Computed values

magnesium zinc telluride (MgZn2Te3) (#119), (100) surface, 4.4 Å film
functional: HISS
calculated bandgap energy: 3.53 eV

NaLaFeWO6 (P21)
functional: DFT-r2SCAN
unit cell dimension a: 5.512 angstrom
b: 5.517 angstrom
unit-cell parameter c: 7.948 angstrom

BaMgAsH (P4/nmm)
functional: DFT (LDA)
bulk modulus B: 42 GPa

calcium palladium antimonide (CaPd2Sb) (#62)
functional: DFT-HSE06
calculated bandgap energy: 0.00 eV